Computed values

[HSE12s] Ca5MgS6 (C2/m), (010) surface, 11.8 Å film: EA = 1.65 eV
[HSE06+D3(BJ)] Hf2ZrTi2S10 (C2/m), sheet, 1 layer: EA = 5.34 eV
[HSE] hexagonal MgCdZnS3 (P6_3mc), (10-10) facet, 10.3 Å thick film: EA = 3.86 eV
[HSE03+SOC] ScTaCo2Bi2 (Pmn21), (100) surface, 8.6 Å film: EA = 3.79 eV
[HSE] hexagonal NaBeSb (P6_3/mmc), (11-20) facet, 8.3 Å thick film: EA = 3.09 eV
[optB88-vdW] monoclinic RhTeCl (C2/m), nanosheet, 3 ML: EA = 4.51 eV
[GGA-PBEsol] trigonal SrCaCu2P2 (P-3m1), (11-20) facet, 4.0 Å thick film: EA = 2.65 eV
[DFT-LDA] monoclinic Ba4SbBr5 (C2/m), (110) facet, 19.0 Å thick film: EA = 2.80 eV
[GGA-PBEsol] orthorhombic BiInSe3 (Pnma), (010) facet, 6.1 Å thick film: EA = 4.06 eV
[HSE06+D3] monoclinic copper aluminium ditelluride (Pm), nanosheet, 3 ML: EA = 3.40 eV
[GGA-PBEsol] trigonal ordered ZnS0.25Se0.75 (P3m1), (11-20) facet, 5.9 Å thick film: EA = 3.56 eV
[DFT-LDA] trigonal CdHgSSe (P3m1), (11-20) facet, 4.2 Å thick film: EA = 3.78 eV